{"compound": "Ga3P2Sb", "space_group": "I-4m2", "system": "pressure: 1.5 GPa", "method": "r2SCAN", "change in volume [%]": -1.923}